DFT results

MnS4Y2 (Cmc21) / DFT-r2SCAN / band-gap shift per unit pressure -67.5 meV/GPa / calculated dE_g/d ln V 5.09 eV / calculated V(∂Eg^dir/∂V) 4.89 eV / slope of ln(magnetic moment) vs. ln(volume) 0.12 / bulk modulus under hydrostatic loading 75.4 GPa
C6H12MnN8O2 (C2/c) / r2SCAN+rVV10 / band-gap shift per unit pressure -209 meV/GPa / calculated dE_g/d ln V 3.85 eV / calculated V(∂Eg^dir/∂V) 3.85 eV / slope of ln(magnetic moment) vs. ln(volume) -0.01 / bulk modulus under hydrostatic loading 18.5 GPa
bixbyite-type promethium(III) oxide / DFT-r2SCAN (remark: 4f levels left out) / band-gap shift per unit pressure 24.7 meV/GPa / calculated dE_g/d ln V -3.40 eV / calculated V(∂Eg^dir/∂V) -3.71 eV / bulk modulus under hydrostatic loading 137 GPa
Ca2N3V (Cmc21) / DFT-r2SCAN / band-gap shift per unit pressure 20.0 meV/GPa / calculated dE_g/d ln V -2.14 eV / calculated V(∂Eg^dir/∂V) -1.75 eV / bulk modulus under hydrostatic loading 107 GPa
CoF6MgSr (P-31c) / r2SCAN+U / band-gap shift per unit pressure -10.4 meV/GPa / calculated dE_g/d ln V 0.76 eV / calculated V(∂Eg^dir/∂V) 0.78 eV / slope of ln(magnetic moment) vs. ln(volume) -0.01 / bulk modulus under hydrostatic loading 73.3 GPa
MgMnO2 (P21/m) / r2SCAN+U / band-gap shift per unit pressure 25.4 meV/GPa / calculated dE_g/d ln V -4.11 eV / calculated V(∂Eg^dir/∂V) -4.14 eV / slope of ln(magnetic moment) vs. ln(volume) 0.10 / bulk modulus under hydrostatic loading 162 GPa
ordered SiTe0.5Se1.5 (Cm) / r2SCAN+rVV10 / band-gap shift per unit pressure -272 meV/GPa / calculated dE_g/d ln V 2.97 eV / calculated V(∂Eg^dir/∂V) 1.82 eV / bulk modulus under hydrostatic loading 10.9 GPa
CrLaO6Pt (P-31c) / DFT-r2SCAN / band-gap shift per unit pressure 6.1 meV/GPa / calculated dE_g/d ln V -0.87 eV / calculated V(∂Eg^dir/∂V) -1.15 eV / slope of ln(magnetic moment) vs. ln(volume) 1.38 / bulk modulus under hydrostatic loading 144 GPa
La3NTe3 (C2/m) / r2SCAN+rVV10 / band-gap shift per unit pressure -67.1 meV/GPa / calculated dE_g/d ln V 3.30 eV / calculated V(∂Eg^dir/∂V) 2.13 eV / bulk modulus under hydrostatic loading 49.2 GPa
Al2Ga4O9 (P-3c1) / DFT-r2SCAN / band-gap shift per unit pressure 47.3 meV/GPa / calculated dE_g/d ln V -11.4 eV / calculated V(∂Eg^dir/∂V) -11.8 eV / bulk modulus under hydrostatic loading 242 GPa
AsCuP (P21/c) / DFT-r2SCAN / band-gap shift per unit pressure 5.4 meV/GPa / calculated dE_g/d ln V -0.47 eV / calculated V(∂Eg^dir/∂V) -0.55 eV / bulk modulus under hydrostatic loading 86.4 GPa
Ag3GaIn2Se6 (C2) / r2SCAN+rVV10 / band-gap shift per unit pressure 30.5 meV/GPa / calculated dE_g/d ln V -1.70 eV / calculated V(∂Eg^dir/∂V) -1.70 eV / bulk modulus under hydrostatic loading 55.8 GPa
MnS5Sr2Y (Cmc21) / DFT-r2SCAN / band-gap shift per unit pressure 3.2 meV/GPa / calculated dE_g/d ln V -0.15 eV / calculated V(∂Eg^dir/∂V) 0.09 eV / slope of ln(magnetic moment) vs. ln(volume) 0.05 / bulk modulus under hydrostatic loading 47.0 GPa
MnSiF6 (manganese hexafluorosilicate) (P21/c) / r2SCAN+U / band-gap shift per unit pressure 21.2 meV/GPa / calculated dE_g/d ln V -0.57 eV / calculated V(∂Eg^dir/∂V) -0.57 eV / slope of ln(magnetic moment) vs. ln(volume) 0.00 / bulk modulus under hydrostatic loading 26.8 GPa
Rb2SnI2Br4 (I4/m) / r2SCAN+rVV10 / band-gap shift per unit pressure -103 meV/GPa / calculated dE_g/d ln V 1.48 eV / calculated V(∂Eg^dir/∂V) 1.48 eV / bulk modulus under hydrostatic loading 14.5 GPa
Ca2NbO6W (P21/c) / r2SCAN+U / band-gap shift per unit pressure -10.4 meV/GPa / calculated dE_g/d ln V 1.83 eV / calculated V(∂Eg^dir/∂V) 1.23 eV / slope of ln(magnetic moment) vs. ln(volume) 0.24 / bulk modulus under hydrostatic loading 176 GPa
Ba2OTe (Cmcm) / r2SCAN+rVV10 / band-gap shift per unit pressure 30.4 meV/GPa / calculated dE_g/d ln V -1.14 eV / calculated V(∂Eg^dir/∂V) -1.14 eV / bulk modulus under hydrostatic loading 37.5 GPa
RuAsSe (P21) / DFT-r2SCAN / band-gap shift per unit pressure 8.9 meV/GPa / calculated dE_g/d ln V -1.30 eV / calculated V(∂Eg^dir/∂V) -1.01 eV / bulk modulus under hydrostatic loading 146 GPa
BiGaTe2 (R-3m) / r2SCAN+rVV10 / band-gap shift per unit pressure -122 meV/GPa / calculated dE_g/d ln V 4.75 eV / calculated V(∂Eg^dir/∂V) 5.02 eV / bulk modulus under hydrostatic loading 38.8 GPa
Ca2Ti6O11N2 (Cm) / DFT-r2SCAN / band-gap shift per unit pressure -15.4 meV/GPa / calculated dE_g/d ln V 1.93 eV / calculated V(∂Eg^dir/∂V) 0.24 eV / bulk modulus under hydrostatic loading 125 GPa
Mg3NiO4 (Cmmm) / r2SCAN+U / band-gap shift per unit pressure 6.8 meV/GPa / calculated dE_g/d ln V -1.21 eV / calculated V(∂Eg^dir/∂V) -1.24 eV / slope of ln(magnetic moment) vs. ln(volume) -0.01 / bulk modulus under hydrostatic loading 178 GPa
MnSc2Se4 (C2/m) / DFT-r2SCAN / band-gap shift per unit pressure -64.5 meV/GPa / calculated dE_g/d ln V 3.59 eV / calculated V(∂Eg^dir/∂V) 3.59 eV / slope of ln(magnetic moment) vs. ln(volume) 0.12 / bulk modulus under hydrostatic loading 55.6 GPa
α-AlH8KN4 / DFT-r2SCAN / band-gap shift per unit pressure 149 meV/GPa / calculated dE_g/d ln V -2.51 eV / calculated V(∂Eg^dir/∂V) -2.88 eV / bulk modulus under hydrostatic loading 16.8 GPa
BiCrO3 (bismuth chromite) (R3c) / r2SCAN+U / band-gap shift per unit pressure -12.4 meV/GPa / calculated dE_g/d ln V 1.66 eV / calculated V(∂Eg^dir/∂V) 1.14 eV / slope of ln(magnetic moment) vs. ln(volume) 0.19 / bulk modulus under hydrostatic loading 133 GPa
Mn3(PO4)2 (manganous phosphate) (P21/c) / r2SCAN+U / band-gap shift per unit pressure 7.0 meV/GPa / calculated dE_g/d ln V -0.44 eV / calculated V(∂Eg^dir/∂V) -0.38 eV / slope of ln(magnetic moment) vs. ln(volume) 0.02 / bulk modulus under hydrostatic loading 62.6 GPa
Ag2CaS4Sn (I-42m) / r2SCAN+rVV10 / band-gap shift per unit pressure -13.8 meV/GPa / calculated dE_g/d ln V 0.58 eV / bulk modulus under hydrostatic loading 42.3 GPa
Ag3AuIn3O8 (P-1) / DFT-r2SCAN / band-gap shift per unit pressure 13.7 meV/GPa / calculated dE_g/d ln V -1.20 eV / slope of ln(magnetic moment) vs. ln(volume) -0.10 / bulk modulus under hydrostatic loading 87.1 GPa
IMgSbSr (R-3m) / r2SCAN+rVV10 / band-gap shift per unit pressure -26.5 meV/GPa / calculated dE_g/d ln V 0.56 eV / calculated V(∂Eg^dir/∂V) -1.66 eV / bulk modulus under hydrostatic loading 21.1 GPa
Ba2S5ScY (Cmc21) / r2SCAN+rVV10 / band-gap shift per unit pressure -57.1 meV/GPa / calculated dE_g/d ln V 2.95 eV / calculated V(∂Eg^dir/∂V) 2.38 eV / bulk modulus under hydrostatic loading 51.6 GPa
AgI3O9Pd (P-1) / DFT-r2SCAN / band-gap shift per unit pressure -16.7 meV/GPa / calculated dE_g/d ln V 0.42 eV / calculated V(∂Eg^dir/∂V) 0.07 eV / bulk modulus under hydrostatic loading 25.1 GPa
Al2La3O9V (C2/m) / r2SCAN+U / band-gap shift per unit pressure -7.7 meV/GPa / calculated dE_g/d ln V 1.58 eV / calculated V(∂Eg^dir/∂V) 1.53 eV / slope of ln(magnetic moment) vs. ln(volume) 0.16 / bulk modulus under hydrostatic loading 204 GPa
C3H9Al3NO14P3 (Cc) / r2SCAN+rVV10 / band-gap shift per unit pressure 2.7 meV/GPa / calculated dE_g/d ln V -0.11 eV / calculated V(∂Eg^dir/∂V) -0.15 eV / bulk modulus under hydrostatic loading 41.2 GPa